Task: estimate the rev-vdW-DF2 result for the CH₃ adsorbate on Mo(111).
Answer: minimum bond length from adsorbed-species carbon to surface molybdenum 2.25 Å and maximum C-H bond length within the adsorbate 1.13 Å